Computed values

We ran r2SCAN on the Te 3d core level of beta-As2Te3 in R-3m (reference: NiTe2, in space group 164) and found that its VBM-referenced binding energy (BE) is 572.40 eV, its chemical shift of the core level is -0.22 eV, its core-level shift excluding final-state screening is -0.36 eV and its final-state contribution to the CLS is 0.15 eV.
We ran HSE06 on the O(1s) photoemission peak of silver(III) oxide in Fdd2, #43 and found that its VBM-referenced binding energy (BE) is 526.34 eV.
When the Si(2p3/2) photoemission peak of Na2Si3O7·H2O in P2_1/c, #14 is calculated with HSE06, the VBM-referenced binding energy (BE) is 99.16 eV.
We ran HSE06 on the O(1s) photoemission peak of C6H11N9O10 in P2_1, #4 and found that its VBM-referenced binding energy (BE) is 529.88 eV.